Calculated properties

IrGe (No. 194)
functional: r²SCAN
shear elastic modulus: 78 GPa
elastic modulus: 209 GPa

Sc<sub>3</sub>HfTiN<sub>5</sub> (No. 160)
functional: GGA-PBEsol
shear elastic modulus: 183 GPa
elastic modulus: 438 GPa

ZnIn<sub>7</sub>Ga<sub>2</sub>ON<sub>9</sub> (No. 8)
functional: r²SCAN
mean atomic volume: 14 Å³/atom

Pm<sub>2</sub>BiI<sub>2</sub> (No. 166)
functional: rev-vdW-DF2
remark: 4f moments left out
magnetization M: 0.0 μ_B/atom

LiMgGa (Pnma), (210) surface
functional: r²SCAN
surface energy γ: 0.7 J/m²

3C-SiC (F-43m), temperature: 300
functional: Boltzmann equation in the hybrid HSE06
direction-averaged lattice thermal conductivity κ<sub>lat</sub> at 300 K from the HSE06 phonon BTE: 529.86 W/m-K
lowest directional lattice thermal conductivity at 300 K from the Boltzmann transport equation with HSE06: 529.86 W/m-K
ratio of maximum to minimum directional lattice thermal conductivity at 300 K from the Boltzmann transport equation with HSE06: 1.00
average phonon linewidth-to-frequency ratio at 300 K from the Boltzmann transport equation with HSE06: 0.12 %
off-diagonal share of the lattice thermal conductivity at 300 K in an HSE06 BTE calculation: 0.62 %
experimental value: thermal conductivity = 5 W/(cm K) (β (cubic, 3C))

ordered Mg<sub>0.25</sub>Cd<sub>0.25</sub>Zn<sub>0.5</sub>Sb (No. 4), temperature: 900, bands: hse06, carriers: holes, doping: 19
functional: perturbation theory (r²SCAN)
electronic dielectric constant supplied to AMSET: 18.6

GeRe<sub>2</sub>O<sub>6</sub> (No. 60)
functional: r²SCAN
crystallographic density D<sub>x</sub>: 9.92 g cm⁻³
energy relative to competing phases: 67 meV atom⁻¹
cohesive energy E<sub>c</sub>: 5.64 eV per atom